| crystal | symmetry | theory | ΔEf [eV/atom] |
|---|---|---|---|
| ordered BaTe₀.₇₅S₀.₂₅ | Pm3̄m | DFT-PBEsol | -1.82 |